{"compound": "GaN:Te (P6₃mc) with [Te] = 6.1×10²⁰ cm⁻³ (1.39% of N sites)", "system": "periodic dopants in charge state q = 0, undoped lattice parameters from r2SCAN, w/o SOC", "method": "r²SCAN", "remark": "not checked against measurements", "ΔEV on doping (host-core aligned) [eV]": 0.032, "unfolded weight at the valence band edge Ev [%]": 94, "fraction of the valence band edge state on tellurium [%]": 9.1, "CBM shift upon doping, with host-core alignment [eV]": -0.021, "unfolded weight at the conduction band edge Ec [%]": 96, "Te character at the bottom of the conduction band [%]": 0.4}
{"compound": "hexagonal 2H-WS2 (P63/mmc) with W sites 2% occupied by Nb (3.7×10²⁰ dopants/cm³)", "system": "non-SOC calculation, bulk layered phase, ordered array of charge-neutral dopants, undoped lattice constants from r2SCAN+rVV10", "method": "r2SCAN on r2SCAN+rVV10 geometries", "remark": "not checked against measurements", "ΔEV on doping (host-core aligned) [eV]": 0.044, "unfolded weight at the valence band edge Ev [%]": 98, "fraction of the valence band edge state on niobium [%]": 2.3, "CBM shift upon doping, with host-core alignment [eV]": 0.019, "unfolded weight at the conduction band edge Ec [%]": 99, "Nb character at the bottom of the conduction band [%]": 0.5}
{"compound": "P-4m2 phase of Si3Ge with carbon substituted for 3.12% of its germanium atoms (3.8×10²⁰ dopants per cm³)", "system": "chemically ordered alloy, periodic neutral impurities, r2SCAN lattice of the undoped host, spin-orbit coupling neglected", "method": "TASK on r2SCAN geometries", "remark": "not checked against measurements", "ΔEV on doping (host-core aligned) [eV]": -0.007, "unfolded weight at the valence band edge Ev [%]": 98, "fraction of the valence band edge state on carbon [%]": 0.6, "CBM shift upon doping, with host-core alignment [eV]": -0.015, "unfolded weight at the conduction band edge Ec [%]": 93, "C character at the bottom of the conduction band [%]": 2.6}
{"compound": "Ga-doped Si3Ge (P-4m2, 1.5×10²¹ cm⁻³, 12.5% of Ge sites substituted)", "system": "chemically ordered alloy, periodic neutral impurities, r2SCAN lattice of the undoped host, spin-orbit coupling neglected", "method": "HSE06 on r2SCAN geometries", "remark": "not checked against measurements", "ΔEV on doping (host-core aligned) [eV]": 0.198, "unfolded weight at the valence band edge Ev [%]": 95, "fraction of the valence band edge state on gallium [%]": 7.1, "CBM shift upon doping, with host-core alignment [eV]": 0.108, "unfolded weight at the conduction band edge Ec [%]": 95, "Ga character at the bottom of the conduction band [%]": 3.8}
{"compound": "InAs:C (F-43m, N_C = 6.6×10²⁰ cm⁻³, 3.7% of In sites)", "system": "regular array of uncharged dopant atoms, r2SCAN+rVV10-optimized cell of the undoped host, spin-orbit effects omitted", "method": "TASK on r2SCAN geometries", "remark": "not checked against measurements; its carriers are neither clearly free nor bound", "ΔEV on doping (host-core aligned) [eV]": -0.022, "unfolded weight at the valence band edge Ev [%]": 94, "fraction of the valence band edge state on carbon [%]": 0.3}
{"compound": "c-Ge (Fd-3m) containing 1.4×10²¹ Al atoms per cm³ on lattice sites (3.12 at.%)", "system": "periodic dopants in charge state q = 0, undoped lattice parameters from r2SCAN, w/o SOC, CB edge taken as Ec(L)", "method": "TASK on r2SCAN geometries", "remark": "not checked against measurements", "ΔEV on doping (host-core aligned) [eV]": 0.139, "unfolded weight at the valence band edge Ev [%]": 97, "fraction of the valence band edge state on aluminum [%]": 2.2, "CBM shift upon doping, with host-core alignment [eV]": 0.142, "unfolded weight at the conduction band edge Ec [%]": 93, "Al character at the bottom of the conduction band [%]": 1.0}
{"compound": "2H-MoS2 (P63/mmc) with Nb on 12.5% of the Mo sites (2.3×10²¹ cm⁻³)", "system": "bulk layered crystal, periodic array of neutral dopants, at the undoped r2SCAN+rVV10 lattice, no spin-orbit coupling", "method": "r2SCAN on r2SCAN+rVV10 geometries", "remark": "not checked against measurements", "ΔEV on doping (host-core aligned) [eV]": 0.229, "unfolded weight at the valence band edge Ev [%]": 92, "fraction of the valence band edge state on niobium [%]": 9.5, "CBM shift upon doping, with host-core alignment [eV]": 0.099, "unfolded weight at the conduction band edge Ec [%]": 91, "Nb character at the bottom of the conduction band [%]": 1.6}
{"compound": "zinc-blende SiC (3C, F-43m) with 3.7% Ga substitution on the Si sublattice (1.8×10²¹ dopants/cm³)", "system": "periodic dopants in charge state q = 0, undoped lattice parameters from r2SCAN, w/o SOC", "method": "HSE06 on r2SCAN geometries", "remark": "not checked against measurements", "ΔEV on doping (host-core aligned) [eV]": 0.268, "unfolded weight at the valence band edge Ev [%]": 73, "fraction of the valence band edge state on gallium [%]": 7.4, "exchange splitting of the valence band maximum (minority minus majority spin) [eV]": 0.089, "CBM shift upon doping, with host-core alignment [eV]": 0.116, "unfolded weight at the conduction band edge Ec [%]": 98}